| compound | space group | case | method | result |
|---|---|---|---|---|
| Cs4Mg2Pb2AsP3 | Fmm2 | - | HSE06 hybrid DFT | density of states within about 0.4 eV of the Fermi level 0.163 states/eV per atom |
| SrIr₄Ga₂Ge₄ | - | (001) thin film, ≈9-Å-thick layer, indices in the ordered crystal's lattice basis | mBEEF | work function 5.08 eV |